DFT results

- Co6NiAgCu4 in No. 8: GGA-PBEsol ΔH_mix relative to Co3AgCu2 (Amm2) and Co3NiCu2 (Amm2) 11.92 meV per atom, Poisson's ratio (Hill) 0.323, longitudinal acoustic velocity (polycrystalline average) 5.559 km s⁻¹, speed of sound (shear waves, polycrystal) 2.844 km s⁻¹, θ_D from elastic constants 422.6 K
- HfSn3S8 in No. 6, In incorporated on the Sn sublattice (InSn) (site 2 of 3), site fraction 1/6: HSE06+D3(BJ) calculated widest gap in the density of states around E_F 1.286 eV, calculated E_LUMO − E_HOMO 0.000 eV
- Zr8Bi in No. 139, neutral Zr vacancy (VZr) (next to 1 Bi and 11 Zr), supercell size: 27 atoms, chemical potential limit: Zr-rich: PET-MAD-S 1.6 (machine-learned potential) formation enthalpy 1.99 eV
- La2MnIr3P4 in No. 115, neutral P vacancy (VP) (site 1 of 3), 30-atom cell, μ_i = μ_i(pure element): GGA-PBEsol (remark: doubtful: the cells may be in different spin or electronic states, so their differences needn't come from the stated change) formation enthalpy 2.23 eV
- AuSnBi2 in Pmmn, (100) surface, 3.9 Å film: GGA-PBEsol (remark: doubtful) E_vac − E_F 4.18 eV
- α′-Ag3In, Pt incorporated on the In sublattice (PtIn), site fraction 1/8: r2SCAN+rVV10+SOC (remark: doubtful: it includes the strain energy of another functional's geometry) energy of substitution 0.09 eV
- ScAgAs2, (101) slab, ~11 Å thick, indexed on the ordered crystal's axes: GGA-PBEsol E_vac − E_F 3.52 eV
- Ta2NbIn2Se6 in No. 155, (10-11) facet, 5.1 Å thin film: GGA-PBEsol (remark: doubtful) E_vac − E_F 4.40 eV